Within r²SCAN, As1 Ca1 Ni2 Si1 (space group I4mm) is found to have a states at the Fermi level of 0.61 per eV per atom. Within r²SCAN, Ga3 Ni5 Sn2 (space group Cmcm) is found to have a reflectance (450 nm) of 43 %, a reflectance (550 nm) of 45 %, a reflectance (633 nm) of 47 % and a reflectance (650 nm) of 48 %. Within r²SCAN+rVV10, As1 Rb3 Se16 (space group Fd-3) is found to have an electron density of states mass of 3.7 m_e, an effective density of conduction states at 300 K of 1.8e+20 per cm³, a distance to the next conduction band of 0.00 eV, a hole mass of 3.3 m_e, a hole density of states mass of 6.1 m_e and an effective density of valence states at 300 K of 3.7e+20 per cm³. MgTi4Rh5 (space group P4/mmm) was studied in r²SCAN, where its interband ε2 (3 eV) equals 20 and its interband ε2 (5 eV) equals 12. Mn1 Ru3 V2 (space group P4/mmm) was studied in r²SCAN, where its log moment slope with log volume equals 0.45 and its hydrostatic bulk modulus equals 219 GPa. KAg2RhCl6 (space group R-3) was studied in r²SCAN + SOC, where its valence spin splitting equals 0.00 meV, its valence spin splitting coefficient α equals 0.00 eV Å, its conduction spin splitting equals 0.00 meV and its conduction spin splitting coefficient α equals 0.00 eV Å. Within r²SCAN+rVV10, Ni1 Te1 Zn1 (space group R3m) is found to have an elastic constant (C11) of 131 GPa, an elastic constant (C12) of 64.7 GPa, an elastic constant (C13) of 11.1 GPa, an elastic constant (C33) of 51.6 GPa, an elastic constant (C44) of 9.1 GPa and an elastic constant (C14) of 2.0 GPa. Within r²SCAN+rVV10, ordered SrSn0.5Ge0.5Te2 (space group P2/m) is found to have an electrons per atom (filled shells, Te 5s) of 1.8, a band centre from the valence band top (filled shells, Te 5s) of -10.65 eV, an electrons per atom (filled shells, Te 5p) of 4.8 and a band centre from the valence band top (filled shells, Te 5p) of -1.98 eV. CmAt3 (space group R-3) was studied in HSE06, where its calculated least direct gap equals 3.57 eV and its calculated band gap with spin-orbit coupling equals 2.23 eV. Within r²SCAN, In2 Ir1 La8 (space group C2/m) is found to have a bulk modulus of 43 GPa. Cu1 Ir4 Ti5 (space group P4/mmm) was studied in r²SCAN, where its unscreened plasma energy of free electrons equals 4.71 eV, its least unscreened plasma energy over polarisations equals 2.20 eV, its lowest plasmon equals 12.69 eV, its sunlight absorbed by an opaque piece equals 42 %, its daylight through a 10 nm film equals 30 % and its width of hyperbolic range equals 0.00 eV. Ca2 Mg1 O3 (space group Immm) was studied in r²SCAN, where its hole mass (along b) equals 0.91 m_e, its hole mass (along c) equals 2.3 m_e and its hole mass (along a) equals 2.5 m_e. Within r²SCAN+rVV10, C2H5ClN4 (space group P2_1/c) is found to have a field gradient Vzz (Cl) of -1.76 ×10²¹ V/m², a field gradient's asymmetry (Cl) of 0.87, a quadrupole coupling size (Cl) of 3.47 MHz and a highest NQR line (Cl) of 1.94 MHz. Within r²SCAN+U, Cr1 H6 K3 O6 (space group R-3c) is found to have a shear modulus of 16.2 GPa, a Young's modulus of 41.6 GPa, a Poisson ratio of 0.28, a density of 2.49 g/cm³, a hydrostatic bulk modulus of 31.6 GPa and a universal anisotropy index of 0.36. Ni3 Y1 Zn9 (space group C2/m) was studied in r²SCAN, where its shear modulus equals 51.2 GPa, its Young's modulus equals 134 GPa, its Poisson ratio equals 0.31, its density equals 7.76 g/cm³, its hydrostatic bulk modulus equals 117 GPa and its universal anisotropy index equals 0.76. Ge8 Ir1 Sc4 (space group Pmm2) was studied in r²SCAN, where its interband ε2 (3 eV) equals 17 and its interband ε2 (5 eV) equals 9.0.